Compound	Space group	Case	Method	Result
Zn5CdS2Se4	P1, no. 1	-	HISS+SOC	calculated smallest direct gap 2.797 eV; hole mass (harmonic mean over directions) 0.329 m_e
BeCdHgSe3	P3m1, no. 156	same cell size and shape as BeCdHgS3	HSE03	calculated smallest direct gap 1.339 eV